According to r2SCAN+rVV10//rev-vdW-DF2, the SiICH2CHCH2* → CH2CHCH2* + SiI* step on the Ni/Si-terminated NiSi(010) slab (bulk axes ordered b < a < c) (remark: not checked against measurements) has a reaction energy E_rxn, non-interacting separate adsorbates of -0.02 eV.

At the RPBE//rev-vdW-DF2 level, the reaction CN* → C* + N* on Al/Cu-terminated θ-CuAl2(101) (remark: not checked against measurements; the surface itself rearranges) shows a reaction energy E_rxn, non-interacting separate adsorbates of -0.15 eV.

At the rev-vdW-DF2//r2SCAN+rVV10 level, the reaction O-H* + AlMe3 → O-AlMe2* + CH4 (first ligand exchange) on GaN(0001) with θ(OH) = 0.75 and θ(H2O) = 0.25 per top-layer Ga atom (1.05 nm² cell) (remark: not checked against measurements; the polar slab has an unscreened field) shows an E(separated products) − E(separated reactants) of -2.61 eV, a reaction energy for the lowest-energy site found, between separated reactants and separated products of -2.74 eV, an E_rxn with the gaseous product still adsorbed, relative to the separated reactants of -2.77 eV and an energy of desorption of the gaseous product of 0.16 eV.

At the RPBE//rev-vdW-DF2 level, the reaction HCOOH* → HCO* + OH* on Rh(111) precovered with 1.3 (Cp) per nm² (1.57 nm² cell) (remark: not checked against measurements) shows a reaction energy E_rxn, non-interacting separate adsorbates of 0.28 eV.

According to r2SCAN+rVV10, the reaction C2H5* → H* + C2H4(g) (β-hydride elimination; the group's β H atom goes to a surface Sb atom that is three or more bonds from its site) at two bonded surface atoms (Ga-C2H5 and bare Sb) on otherwise bare GaSb(110) (1.58 nm² cell) (remark: not checked against measurements) has an energy change of reaction, final state = separated products of 2.10 eV, an energy change of reaction to the separated products at the most favorable site identified of 1.51 eV, an energy change of reaction up to the adsorbed products of 1.75 eV and an energy of desorption of the gaseous product of 0.35 eV.

According to rev-vdW-DF2 on r2SCAN+rVV10 geometries, the reaction Ge-O + NH3 → Ge-NH2 + H-O of one molecule with one Ge-O bond in GeO2 with an amorphous structure (mean over 3 typical bonds) (remark: the same calculation in r2SCAN+rVV10 missed its lab check on reaction energies; a learned potential made the glass; at some sites the attacked bond doesn't fully break; at some sites it includes a lasting rearrangement of the glass) has a reaction energy relative to the gas-phase molecule and the pristine glass (negative = exothermic) of 0.10 eV.

At the optB88-vdW//rev-vdW-DF2 level, the step in which adsorbed CHCHCCHO and adsorbed O react to give adsorbed CHCHCCO and adsorbed OH on Ir(100) (remark: not checked against measurements) shows a reaction energy E_rxn, non-interacting separate adsorbates of 0.06 eV.

At the optB88-vdW//rev-vdW-DF2 level, the AlH(CH3)2* → Al(CH3)2* + H* reaction on dmap-precovered (2.4 dmap/nm²) NiAl(110) with Al/Ni termination (1.64 nm² cell, dmap: 1-dimethylamino-2-propoxide) (remark: this method puts whole depositions too far uphill; the layer rearranges into a higher form than its reference, and a lower one may exist; an adsorbed state may be short-lived; the layer rearranges into a lower form than its reference; the layer has a lower arrangement that the search missed) shows a reaction energy E_rxn, non-interacting separate adsorbates of -0.01 eV.